DFT results

1. Ga4SnBi2Te (I-42m): HSE06+D3 formation energy -0.06 eV/atom
2. InGeSe (R-3m), (0001) surface plane: the study of adsorption in HSE06+D4 (starting from r2SCAN+rVV10's structures) (remark: at this coverage) adsorption energy of H by HSE06+D4 1.78 eV